Relaxed structures from a DFT study of Te on C's site at the intrinsic stacking fault on (111) in C (Fd-3m)

They can include metastable forms, forms that only their symmetry keeps from distorting, and reference structures, such as a clean host or a free molecule. Many lattices were held, and may come from another functional. Learned potentials proposed many of the starting structures, and made any amorphous part.

A periodic cell with the fault and a point defect at one site (263 C and 1 Te atoms), relaxed in r2SCAN:
264
Lattice="7.5537 -4.3611 0 0 8.7223 0 0 0 22.6721" pbc="T T T"
C 6.294 -2.181 1.504
C 0.003 0 1.501
C 2.518 -0.001 1.507
C 5.034 0 1.501
C 7.553 -0.001 1.504
C 1.26 2.179 1.507
C 3.777 2.179 1.507
C 6.296 2.18 1.504
C 2.518 4.357 1.501
C 5.037 4.36 1.504
C 1.26 6.539 1.504
C 3.777 6.539 1.504
C 1.26 -0.728 2.018
C 3.777 -0.728 2.018
C 6.289 -0.725 2.012
C 0.001 1.453 2.018
C 2.518 1.452 2.024
C 5.036 1.453 2.018
C 1.259 3.632 2.018
C 3.777 3.632 2.018
C 6.301 3.636 2.012
C 0 5.813 2.018
C 2.518 5.807 2.012
C 5.036 5.813 2.018
C 6.285 -0.722 3.545
C 6.306 3.639 3.545
C 2.518 5.801 3.545
C 7.552 -2.905 3.558
C 3.775 -0.731 3.558
C 2.518 1.452 3.57
C 5.038 1.456 3.557
C 1.255 3.632 3.557
C 3.781 3.632 3.557
C 0 5.813 3.557
C 5.036 5.813 3.557
C 1.262 7.991 3.558
C 6.299 -3.631 4.069
C 5.03 -1.454 4.069
C 7.533 -1.443 4.053
C 1.259 0.725 4.079
C 3.778 0.725 4.079
C 6.291 0.73 4.069
C 2.518 2.907 4.079
C 5.057 2.918 4.053
C 1.257 5.081 4.069
C 3.779 5.081 4.069
C 2.518 7.243 4.053
C 0.006 7.268 4.069
C 6.299 -3.624 5.612
C 5.024 -1.458 5.612
C 7.499 -1.424 5.573
C 1.251 0.72 5.633
C 3.786 0.72 5.633
C 6.291 0.737 5.612
C 2.518 2.916 5.633
C 5.091 2.937 5.573
C 1.251 5.077 5.612
C 3.786 5.077 5.612
C 2.518 7.204 5.573
C 0.013 7.264 5.612
C 6.271 -2.17 6.122
C 2.518 -0.095 6.1
C 0.001 -0.001 6.134
C 5.036 -0.001 6.134
C 7.531 0.013 6.122
C 1.178 2.226 6.101
C 3.858 2.225 6.1
C 6.32 2.192 6.122
C 2.518 4.359 6.134
C 5.059 4.374 6.122
C 1.258 6.513 6.122
C 3.779 6.512 6.122
C 2.519 -0.429 7.623
C 0.888 2.393 7.623
C 4.147 2.393 7.623
C 6.226 -2.166 7.683
C 0.01 0.004 7.677
C 5.027 0.004 7.677
C 7.505 0.05 7.683
C 6.364 2.195 7.683
C 2.518 4.349 7.677
C 5.085 4.411 7.683
C 1.239 6.472 7.683
C 3.798 6.472 7.683
Te 2.518 1.452 7.951
C 7.446 -2.868 8.202
C 3.796 -0.843 8.202
C 6.264 -0.71 8.199
C 5.144 1.493 8.202
C 1.169 3.706 8.202
C 3.867 3.706 8.202
C 6.326 3.651 8.199
C 0 5.813 8.197
C 2.518 5.777 8.199
C 5.036 5.813 8.197
C 1.241 7.879 8.202
C 6.281 -0.72 9.749
C 6.309 3.641 9.749
C 0 5.813 9.749
C 2.518 5.797 9.749
C 5.036 5.813 9.749
C 7.534 -2.895 9.752
C 3.775 -0.753 9.753
C 5.056 1.466 9.752
C 1.237 3.643 9.753
C 3.799 3.643 9.752
C 1.261 7.97 9.753
C 2.518 1.452 9.919
C 6.293 -3.633 10.274
C 5.035 -1.459 10.274
C 7.542 -1.448 10.273
C 1.241 0.715 10.295
C 3.795 0.715 10.295
C 6.297 0.729 10.274
C 2.518 2.927 10.295
C 5.048 2.913 10.273
C 1.255 5.087 10.274
C 3.781 5.087 10.274
C 0.002 7.263 10.274
C 2.518 7.253 10.273
C 5.038 -1.457 11.837
C 7.552 -1.454 11.837
C 6.298 0.726 11.837
C 5.038 2.908 11.837
C 7.553 2.904 11.837
C 1.258 5.089 11.837
C 3.778 5.089 11.837
C 6.292 5.087 11.837
C 2.518 7.265 11.837
C 1.244 0.717 11.852
C 3.792 0.717 11.852
C 2.518 2.924 11.852
C 7.548 -2.909 12.363
C 3.78 -0.733 12.363
C 6.295 -0.728 12.359
C 2.518 1.452 12.363
C 5.042 1.453 12.363
C 1.256 3.638 12.363
C 3.78 3.638 12.363
C 6.295 3.633 12.359
C 0 5.814 12.359
C 2.518 5.814 12.359
C 5.036 5.814 12.359
C 1.256 7.989 12.363
C 7.552 -2.908 13.922
C 3.777 -0.73 13.922
C 6.294 -0.728 13.92
C 2.518 1.453 13.921
C 5.038 1.453 13.922
C 1.257 3.635 13.922
C 3.779 3.635 13.922
C 6.296 3.633 13.92
C 0 5.814 13.92
C 2.518 5.813 13.92
C 5.036 5.814 13.92
C 1.259 7.992 13.922
C 5.036 -1.455 14.438
C 7.553 -1.454 14.439
C 1.258 0.725 14.438
C 3.778 0.725 14.438
C 6.296 0.726 14.438
C 2.518 2.907 14.438
C 5.037 2.907 14.438
C 1.259 5.087 14.438
C 3.777 5.087 14.438
C 6.294 5.087 14.438
C 0 7.267 14.438
C 2.518 7.266 14.439
C 5.036 -1.455 15.975
C 1.259 0.726 15.974
C 3.777 0.726 15.974
C 6.295 0.726 15.975
C 0 2.907 15.975
C 2.518 2.907 15.974
C 5.036 2.907 15.975
C 1.259 5.087 15.975
C 3.777 5.087 15.975
C 6.294 5.087 15.975
C 0 7.267 15.975
C 2.518 7.267 15.975
C 3.777 -2.181 16.488
C 6.295 -2.182 16.488
C 2.518 -0.001 16.487
C 5.036 -0.001 16.487
C 1.259 2.18 16.487
C 3.777 2.18 16.487
C 6.295 2.18 16.488
C 0 4.36 16.488
C 2.518 4.36 16.487
C 5.036 4.36 16.488
C 1.259 6.541 16.488
C 0 8.721 16.487
C 6.295 -2.182 18.025
C 2.518 -0.001 18.025
C 5.036 -0.001 18.025
C 1.259 2.179 18.025
C 3.777 2.179 18.025
C 6.295 2.179 18.025
C 0 4.36 18.025
C 2.518 4.36 18.025
C 5.036 4.36 18.025
C 1.259 6.541 18.026
C 3.777 6.541 18.025
C 0 8.721 18.025
C 3.777 -0.728 18.538
C 6.295 -0.728 18.538
C 0 1.453 18.538
C 2.518 1.452 18.537
C 5.036 1.453 18.538
C 1.259 3.633 18.538
C 3.777 3.633 18.538
C 6.295 3.633 18.538
C 0 5.814 18.538
C 2.518 5.814 18.538
C 5.036 5.814 18.538
C 1.259 7.994 18.538
C 3.777 -0.728 20.076
C 6.295 -0.728 20.076
C 0 1.452 20.076
C 2.518 1.452 20.075
C 5.036 1.452 20.076
C 1.259 3.633 20.076
C 3.777 3.633 20.076
C 6.295 3.633 20.076
C 0 5.813 20.076
C 2.518 5.813 20.076
C 5.036 5.814 20.076
C 1.259 7.994 20.076
C 5.036 -1.455 20.588
C 1.26 0.726 20.588
C 3.777 0.726 20.588
C 6.295 0.726 20.588
C 0 2.906 20.588
C 2.518 2.906 20.588
C 5.036 2.906 20.588
C 1.259 5.087 20.588
C 3.777 5.087 20.588
C 6.295 5.087 20.588
C 0 7.267 20.588
C 2.518 7.267 20.588
C 6.295 -3.635 22.126
C 2.518 -1.455 22.127
C 5.036 -1.455 22.126
C 1.26 0.726 22.125
C 3.776 0.726 22.125
C 6.295 0.726 22.125
C 0 2.906 22.127
C 2.518 2.905 22.125
C 5.036 2.906 22.127
C 1.259 5.086 22.126
C 3.777 5.086 22.126
C 0.001 7.267 22.126
C 6.295 -2.182 22.638
C 0.002 0 22.637
C 2.518 -0.001 22.64
C 5.035 0 22.637
C 1.26 2.179 22.639
C 3.777 2.179 22.639
C 6.295 2.179 22.638
C 0 4.36 22.638
C 2.518 4.358 22.637
C 5.036 4.36 22.638
C 1.259 6.54 22.638
C 3.777 6.54 22.638

A periodic cell with the fault and a point defect at one site (263 C and 1 Te atoms), relaxed in r2SCAN:
264
Lattice="7.5537 -4.3611 0 0 8.7223 0 0 0 22.6721" pbc="T T T"
C 6.301 -2.184 1.494
C 0.009 -0.002 1.487
C 2.525 -0.004 1.495
C 5.042 -0.004 1.493
C 1.265 2.176 1.494
C 3.783 2.176 1.495
C 6.302 2.177 1.493
C 0.005 4.357 1.494
C 2.524 4.354 1.488
C 5.044 4.358 1.492
C 1.265 6.536 1.492
C 3.783 6.536 1.493
C 5.043 -2.911 2.005
C 1.266 -0.732 2.002
C 3.785 -0.732 2.005
C 6.299 -0.73 2.005
C 2.525 1.449 2.009
C 5.043 1.449 2.005
C 0.008 1.451 2.003
C 1.265 3.629 2.003
C 3.784 3.63 2.002
C 6.309 3.634 1.997
C 0.007 5.81 2.005
C 2.524 5.802 1.997
C 5.046 -2.912 3.542
C 3.786 -0.737 3.541
C 6.299 -0.73 3.541
C 2.526 1.449 3.548
C 0.008 1.451 3.539
C 5.049 1.451 3.54
C 1.265 3.629 3.539
C 3.792 3.631 3.535
C 6.316 3.637 3.525
C 0.009 5.808 3.542
C 2.526 5.795 3.526
C 1.269 7.984 3.535
C 0.002 2.906 4.048
C 5.069 2.916 4.025
C 3.789 5.078 4.049
C 2.527 7.235 4.026
C 0.015 7.263 4.049
C 6.309 -3.634 4.051
C 5.044 -1.459 4.058
C 1.265 0.719 4.053
C 3.786 0.721 4.059
C 6.303 0.722 4.058
C 2.527 2.906 4.053
C 1.266 5.075 4.051
C 5.087 2.928 5.538
C 2.526 7.214 5.54
C 6.31 -3.627 5.592
C 5.043 -1.461 5.601
C 7.551 -1.452 5.58
C 1.257 0.707 5.592
C 3.793 0.718 5.598
C 6.304 0.724 5.601
C 2.535 2.919 5.591
C 1.261 5.071 5.593
C 3.795 5.08 5.59
C 0.016 7.257 5.59
C 2.502 -0.093 6.045
C 3.851 2.241 6.043
C 6.301 -2.18 6.116
C 5.043 -0.004 6.116
C 1.247 2.188 6.09
C 6.325 2.183 6.102
C 0.002 4.355 6.116
C 2.527 4.361 6.112
C 5.067 4.377 6.099
C 1.261 6.508 6.1
C 3.79 6.515 6.103
C 0.005 8.715 6.113
C 2.445 -0.384 7.487
C 4.077 2.438 7.482
C 1.113 2.265 7.611
C 6.278 -2.17 7.677
C 5.025 0.006 7.659
C 7.536 0.009 7.677
C 6.361 2.195 7.658
C 2.527 4.364 7.662
C 5.084 4.414 7.669
C 1.238 6.473 7.67
C 3.798 6.477 7.659
C 0.001 8.713 7.663
C 5.055 -2.9 8.185
C 7.521 -2.901 8.193
C 3.774 -0.814 8.159
C 6.286 -0.722 8.192
C 5.11 1.5 8.158
C 6.315 3.644 8.187
C 1.236 3.659 8.193
C 3.844 3.721 8.155
C 0.003 5.794 8.185
C 2.519 5.791 8.188
C 1.216 7.894 8.157
Te 2.718 1.341 8.272
C 5.026 -2.9 9.742
C 3.746 -0.726 9.75
C 6.272 -0.715 9.745
C 5.017 1.478 9.748
C 7.541 1.456 9.742
C 6.293 3.644 9.743
C 2.507 5.809 9.743
C 7.53 -2.894 9.768
C 1.234 3.645 9.768
C 3.777 3.641 9.751
C 1.251 7.988 9.752
C 2.41 1.511 10.146
C 5.016 -1.448 10.267
C 7.529 -1.442 10.278
C 6.278 0.738 10.267
C 5.029 2.92 10.271
C 7.544 2.91 10.266
C 1.241 5.096 10.271
C 3.768 5.091 10.266
C 6.277 5.097 10.27
C 2.502 7.265 10.271
C 1.195 0.735 10.381
C 3.758 0.736 10.37
C 2.476 2.953 10.381
C 5.023 -1.449 11.84
C 7.54 -1.448 11.849
C 6.282 0.732 11.84
C 5.02 2.913 11.846
C 7.537 2.908 11.841
C 1.243 5.099 11.843
C 3.766 5.098 11.841
C 6.275 5.093 11.843
C 2.503 7.275 11.846
C 1.21 0.711 11.911
C 3.78 0.722 11.907
C 2.505 2.953 11.91
C 7.525 -2.903 12.389
C 3.767 -0.729 12.383
C 6.281 -0.721 12.363
C 2.5 1.461 12.418
C 5.031 1.46 12.383
C 7.538 1.459 12.361
C 6.279 3.638 12.362
C 1.239 3.653 12.389
C 3.771 3.654 12.388
C 2.505 5.823 12.362
C 5.021 5.822 12.361
C 1.236 7.986 12.389
C 7.535 -2.9 13.941
C 3.766 -0.73 13.938
C 6.281 -0.721 13.928
C 5.03 1.461 13.938
C 7.542 1.458 13.927
C 1.242 3.643 13.941
C 3.773 3.644 13.941
C 6.286 3.639 13.928
C 2.507 5.817 13.928
C 5.024 5.82 13.927
C 1.246 7.99 13.941
C 2.505 1.459 13.956
C 5.026 -1.451 14.447
C 6.286 0.731 14.447
C 7.542 2.908 14.449
C 1.247 5.094 14.448
C 3.768 5.094 14.449
C 6.282 5.092 14.448
C 7.539 -1.447 14.452
C 1.245 0.728 14.458
C 3.769 0.729 14.456
C 2.508 2.915 14.458
C 5.03 2.914 14.452
C 2.508 7.267 14.452
C 5.029 -1.452 15.983
C 7.544 -1.45 15.985
C 1.249 0.728 15.987
C 3.772 0.728 15.986
C 6.289 0.729 15.983
C 2.51 2.913 15.987
C 5.03 2.911 15.984
C 7.544 2.908 15.983
C 1.251 5.092 15.983
C 3.77 5.093 15.983
C 6.285 5.09 15.983
C 2.511 7.269 15.985
C 6.288 -2.179 16.495
C 2.511 0.001 16.495
C 5.031 0.001 16.495
C 7.547 0.003 16.495
C 1.251 2.183 16.496
C 3.771 2.183 16.495
C 6.288 2.182 16.496
C 2.511 4.365 16.496
C 5.029 4.364 16.495
C 7.545 4.362 16.496
C 1.252 6.544 16.495
C 3.771 6.544 16.496
C 6.291 -2.18 18.029
C 2.514 0 18.029
C 5.033 0 18.029
C 7.55 0.001 18.029
C 1.255 2.181 18.029
C 3.774 2.181 18.029
C 6.291 2.181 18.03
C 2.514 4.363 18.03
C 5.032 4.362 18.03
C 7.549 4.361 18.03
C 1.255 6.543 18.03
C 3.773 6.543 18.03
C 7.55 -2.907 18.54
C 3.774 -0.727 18.54
C 6.292 -0.727 18.54
C 2.515 1.454 18.539
C 5.033 1.454 18.54
C 7.551 1.454 18.541
C 1.256 3.635 18.54
C 3.774 3.635 18.54
C 6.291 3.634 18.541
C 2.515 5.816 18.541
C 5.033 5.815 18.54
C 1.256 7.996 18.54
C 3.777 -0.728 20.075
C 6.295 -0.728 20.075
C 0 1.453 20.074
C 2.518 1.452 20.073
C 5.035 1.452 20.075
C 1.259 3.633 20.074
C 3.776 3.633 20.074
C 6.294 3.633 20.075
C 0 5.814 20.074
C 2.517 5.814 20.075
C 5.035 5.814 20.074
C 1.259 7.994 20.074
C 5.036 -1.455 20.585
C 1.26 0.725 20.584
C 3.777 0.725 20.585
C 6.295 0.725 20.585
C 0.001 2.906 20.585
C 2.518 2.905 20.584
C 5.036 2.906 20.585
C 1.259 5.086 20.585
C 3.777 5.086 20.585
C 6.295 5.087 20.585
C 0 7.267 20.585
C 2.518 7.267 20.585
C 6.298 -3.636 22.119
C 5.039 -1.456 22.12
C 1.263 0.725 22.118
C 3.78 0.724 22.12
C 6.298 0.724 22.12
C 0.003 2.905 22.12
C 2.521 2.904 22.118
C 5.039 2.905 22.12
C 1.261 5.085 22.119
C 3.78 5.085 22.119
C 0.003 7.266 22.119
C 2.521 7.266 22.12
C 6.298 -2.183 22.631
C 0.005 -0.002 22.628
C 2.522 -0.003 22.631
C 5.039 -0.003 22.63
C 1.263 2.177 22.63
C 3.78 2.177 22.631
C 6.299 2.178 22.631
C 0.003 4.358 22.631
C 2.521 4.356 22.628
C 5.04 4.359 22.63
C 1.262 6.538 22.63
C 3.781 6.538 22.63

A periodic cell with the fault and a point defect at one site (263 C and 1 Te atoms), relaxed in r2SCAN:
264
Lattice="7.5537 -4.3611 0 0 8.7223 0 0 0 22.6721" pbc="T T T"
C 2.519 -0.434 1.244
C 1.066 2.283 1.421
C 3.971 2.283 1.421
C 6.258 -2.197 1.507
C 5.031 -0.03 1.483
C 7.528 0.002 1.508
C 6.333 2.164 1.507
C 2.519 4.339 1.499
C 5.063 4.364 1.507
C 1.242 6.456 1.476
C 3.796 6.456 1.476
C 0.006 8.693 1.483
C 7.503 -2.909 2.021
C 3.788 -0.85 1.953
C 6.282 -0.738 2.023
C 7.551 1.429 2.017
C 5.089 1.452 2.021
C 6.309 3.624 2.023
C 1.225 3.663 2.023
C 3.813 3.663 2.023
C 2.519 5.779 2.011
C 5.04 5.79 2.017
C 1.25 7.872 1.953
Te 2.518 1.267 2.163
C 5.034 -2.881 3.579
C 1.292 -0.684 3.562
C 3.746 -0.684 3.562
C 6.284 -0.701 3.581
C 0 1.488 3.607
C 5.038 1.488 3.607
C 1.249 3.669 3.607
C 3.788 3.669 3.608
C 6.307 3.66 3.581
C 0.003 5.841 3.579
C 2.519 5.835 3.573
C 6.296 -3.605 4.105
C 2.519 -1.42 4.088
C 5.027 -1.415 4.089
C 7.546 -1.419 4.111
C 6.295 0.756 4.105
C 2.519 1.578 4.074
C 5.045 2.942 4.111
C 1.257 5.123 4.104
C 3.781 5.123 4.104
C 0.01 7.307 4.089
C 1.245 0.775 4.235
C 3.792 0.775 4.235
C 2.519 3.01 4.235
C 2.519 -1.413 5.648
C 5.034 -1.414 5.649
C 0.003 7.308 5.649
C 6.292 -3.6 5.657
C 7.55 -1.413 5.664
C 1.232 0.761 5.731
C 3.804 0.761 5.731
C 6.298 0.761 5.657
C 5.041 2.948 5.664
C 2.518 3.012 5.742
C 1.259 5.133 5.66
C 3.778 5.133 5.66
C 7.539 -4.33 6.199
C 3.778 -2.138 6.164
C 6.291 -2.144 6.166
C 2.518 0.034 6.2
C 5.052 0.031 6.199
C 1.251 2.236 6.214
C 3.786 2.236 6.214
C 6.299 2.217 6.166
C 0.001 4.401 6.171
C 2.518 4.434 6.217
C 5.035 4.401 6.171
C 1.259 6.584 6.164
C 7.543 -4.333 7.726
C 3.778 -2.144 7.711
C 6.293 -2.148 7.71
C 2.518 0.029 7.725
C 5.047 0.028 7.726
C 1.253 2.224 7.733
C 3.783 2.224 7.733
C 6.297 2.213 7.71
C 0.001 4.397 7.714
C 2.518 4.417 7.738
C 5.035 4.396 7.714
C 1.259 6.578 7.711
C 5.036 -2.875 8.223
C 7.549 -2.876 8.232
C 1.256 -0.697 8.23
C 3.781 -0.697 8.23
C 6.3 -0.698 8.231
C 2.518 1.489 8.233
C 5.041 1.485 8.232
C 1.259 3.675 8.238
C 3.778 3.675 8.238
C 6.291 3.663 8.231
C 0.001 5.848 8.223
C 2.518 5.858 8.236
C 5.036 -2.882 9.759
C 7.551 -2.883 9.763
C 1.257 -0.703 9.762
C 3.779 -0.703 9.762
C 6.298 -0.704 9.763
C 2.518 1.479 9.763
C 5.039 1.478 9.763
C 1.258 3.663 9.766
C 3.778 3.663 9.766
C 6.292 3.657 9.763
C 0.001 5.84 9.76
C 2.518 5.847 9.766
C 6.293 -3.613 10.277
C 2.518 -1.429 10.28
C 5.037 -1.432 10.277
C 1.258 0.749 10.276
C 3.778 0.749 10.276
C 6.297 0.748 10.277
C 0 2.929 10.28
C 2.518 2.932 10.278
C 5.035 2.929 10.28
C 7.552 2.929 10.277
C 1.259 5.114 10.279
C 3.777 5.114 10.279
C 6.294 -3.623 11.832
C 2.518 -1.44 11.834
C 5.036 -1.442 11.832
C 1.258 0.738 11.832
C 3.777 0.738 11.832
C 6.295 0.738 11.832
C 0 2.919 11.834
C 2.518 2.92 11.833
C 5.035 2.919 11.834
C 7.553 2.919 11.832
C 1.259 5.101 11.834
C 3.777 5.101 11.834
C 5.036 -2.898 12.352
C 1.258 -0.718 12.352
C 3.777 -0.718 12.352
C 6.295 -0.718 12.352
C -0.001 1.462 12.352
C 2.518 1.463 12.351
C 5.036 1.462 12.352
C 1.259 3.644 12.352
C 3.777 3.644 12.352
C 6.294 3.643 12.352
C 0 5.824 12.352
C 2.518 5.825 12.353
C 3.777 -0.728 13.907
C 6.295 -0.728 13.907
C 0 1.452 13.907
C 2.517 1.452 13.905
C 5.036 1.452 13.907
C 1.259 3.633 13.907
C 3.777 3.633 13.906
C 6.294 3.633 13.907
C 0 5.814 13.907
C 2.518 5.814 13.907
C 5.036 5.814 13.907
C 1.258 7.994 13.907
C 5.036 -1.457 14.422
C 1.259 0.723 14.421
C 3.776 0.723 14.421
C 6.295 0.723 14.422
C 0 2.904 14.422
C 2.518 2.903 14.421
C 5.035 2.904 14.422
C 1.259 5.084 14.421
C 3.777 5.084 14.421
C 6.294 5.084 14.422
C 0 7.265 14.422
C 2.518 7.265 14.422
C 5.036 -1.466 15.953
C 1.259 0.714 15.953
C 3.777 0.714 15.953
C 6.295 0.715 15.953
C 0 2.895 15.954
C 2.518 2.893 15.951
C 5.036 2.895 15.954
C 1.259 5.074 15.952
C 3.777 5.074 15.952
C 6.294 5.076 15.953
C 0 7.256 15.953
C 2.518 7.256 15.954
C 6.294 -2.195 16.464
C 2.518 -0.015 16.464
C 5.036 -0.014 16.463
C 1.259 2.165 16.464
C 3.777 2.165 16.464
C 6.295 2.166 16.464
C 0 4.346 16.464
C 2.518 4.342 16.46
C 5.036 4.346 16.464
C 1.258 6.526 16.463
C 3.777 6.526 16.463
C 0 8.708 16.463
C 6.294 -2.203 17.997
C 2.518 -0.023 17.998
C 5.036 -0.022 17.995
C 1.258 2.157 17.998
C 3.777 2.157 17.998
C 6.296 2.158 17.998
C -0.001 4.338 17.997
C 2.518 4.332 17.99
C 5.036 4.338 17.997
C 1.258 6.516 17.994
C 3.777 6.516 17.994
C 0 8.7 17.995
C 7.552 -2.932 18.508
C 3.779 -0.753 18.504
C 6.293 -0.75 18.507
C 2.518 1.429 18.511
C 5.037 1.429 18.508
C 1.259 3.606 18.507
C 3.777 3.606 18.506
C 6.297 3.611 18.507
C 0 5.789 18.508
C 2.518 5.778 18.496
C 5.036 5.789 18.508
C 1.257 7.969 18.504
C 7.55 -2.937 20.042
C 3.778 -0.766 20.035
C 6.29 -0.755 20.04
C 2.518 1.422 20.048
C 5.04 1.424 20.042
C 1.256 3.6 20.041
C 3.78 3.6 20.041
C 6.3 3.606 20.04
C 0 5.782 20.044
C 2.518 5.763 20.018
C 5.036 5.781 20.044
C 1.258 7.957 20.035
C 7.543 -1.481 20.547
C 5.048 2.88 20.547
C 1.258 5.045 20.549
C 3.779 5.045 20.549
C 2.518 7.2 20.511
C 5.035 -1.488 20.555
C 1.254 0.693 20.551
C 3.782 0.693 20.551
C 6.295 0.697 20.558
C 2.518 2.875 20.56
C 6.295 5.058 20.558
C 0.001 7.235 20.555
C 2.519 7.178 22.011
C 5.034 -1.495 22.094
C 7.533 -1.478 22.076
C 1.25 0.68 22.084
C 3.787 0.68 22.084
C 6.296 0.697 22.101
C 2.519 2.882 22.104
C 5.057 2.883 22.076
C 1.254 5.042 22.089
C 3.783 5.042 22.089
C 6.295 5.058 22.101
C 0.003 7.228 22.094
C 2.519 -0.123 22.507
C 6.286 -2.211 22.617
C 5.04 -0.035 22.612
C 7.546 -0.028 22.616
C 1.226 2.169 22.586
C 3.811 2.169 22.586
C 6.304 2.15 22.617
C 2.519 4.329 22.617
C 5.045 4.333 22.616
C 7.551 4.326 22.612
C 1.255 6.478 22.587
C 3.782 6.478 22.588
